| Compound | Symmetry | Case | Functional | Surface energy γ [J/m²] |
|---|---|---|---|---|
| Pd2CuAg | R-3m | (10-14) surface | r²SCAN+rVV10 | 1.62 |
| GaGeIrMgRh2 (010) surface | Pnma | - | DFT-r2SCAN | 1.32 |